{"formula": "monoclinic HfO2", "sg": "P21/c", "case": "Si on Hf's site next to W on Hf's site, net spin 1 μB at charge +1 and 2 μB at charge 0, in a metastable form at charge +1", "xc": "HISS", "remark": "the host also self-traps holes; such values missed their lab check", "vertical emission energy for radiative capture of a hole by the defect in charge state 0 [eV]": 2.79, "optical ionization energy (vertical) for hole detrapping from charge +1 [eV]": 4.77}